First-principles data

With scalar-relativistic PBE0, we obtain for an isolated neutral Tc–Ru atom pair (lowest electronic state found, relative to the separated-atom limit) (remark: not checked against measurements) an interatomic potential at 0.7 Å of 912.1 eV, an interatomic potential at 0.8 Å of 530.2 eV, an interatomic potential at 0.9 Å of 307.4 eV, an interatomic potential at 1 Å of 180.7 eV, an interatomic potential at 1.1 Å of 106.4 eV and an interatomic potential at 1.2 Å of 61.94 eV.
Calculations on an isolated neutral Sr–Ir atom pair (lowest electronic state found, relative to the separated-atom limit) with scalar-relativistic Hartree-Fock (remark: not checked against measurements) yield an interatomic potential at 0.8 Å of 628.5 eV, an interatomic potential at 0.9 Å of 383.0 eV and an interatomic potential at 1 Å of 235.4 eV.